According to DFT (PBEsol), DyNiIn2(001) surface in Cmcm (t_film = 7.4 Å) has a magnetization M of 1.1 μ_B/atom.

According to HSE06 hybrid DFT, a neutral Ba vacancy (6-fold site) in Ba2Ta2O7 in Cmcm (44-atom cell, from the pure elements) (remark: doubtful: it includes the strain energy of another functional's geometry) has an energy of formation of 11.4 eV.

At the r2SCAN+D3(BJ) level, a Pt atom occupying a Zr lattice site in t-ZrO2 (substituted fraction x = 1/16) shows a theoretical widest gap in the density of states around E_F of 2.711 eV and a theoretical gap between the highest occupied and lowest unoccupied levels of 2.711 eV. As measured, undoped ZrO2 (tetragonal, P42/nmc) has a band gap of 5.8 eV.

At the r2SCAN meta-GGA level, a (001) film of Ca4Sn2N (about 7 Å thick (on the ordered crystal's own axes), with Cd for the outermost Ca) shows a D(E) averaged from about 0.2 eV below to about 0.2 eV above E_F of 0.383 states/eV per atom.

At the HSE06 hybrid DFT level, the (001) surface of NbNi3 in Pmmn (4.5 Å film) shows a theoretical E_g of 0.0 eV.

At the DFT (PBEsol) level, a Ca atom occupying a Rb lattice site in CsRbOsO4 in I-4 (substituted fraction x = 1/4) shows a net spin magnetisation per cell of 0.991 Bohr magnetons and a largest local spin magnetic moment μ_spin of 0.100 Bohr magnetons.

At the DFT (PBEsol) level, In3Ga2Al3P8 in Pm shows a theoretical widest gap in the density of states around E_F of 1.192 eV and a theoretical gap between the highest occupied and lowest unoccupied levels of 1.192 eV.

At the r2SCAN+SOC level, Ag3Sn4(001) surface in C2/m (t_film = 11.1 Å) (remark: doubtful: it includes the strain energy of another functional's geometry) shows a γ_surf of 0.6 J/m2.